DFT results

crystal & space group & system & method & energy of Mn⁴⁺'s ²E line from r2SCAN+U [eV] \\
\hline
grossular garnet Ca$_{3}$Al$_{2}$Si$_{3}$O$_{12}$ & - & ion: Mn4+ & r2SCAN+U, scaled to measurement & 1.81 \\
Ba$_{4}$Ga$_{2}$TiTeO$_{12}$ & C2/m, No. 12 & ion: Mn4+ & r2SCAN+U, scaled to measurement & 1.81 \\